{"compound": "NiMoPS2", "space_group": "P3m1", "method": "DFT-r2SCAN", "G [GPa]": 24, "Young's modulus [GPa]": 60}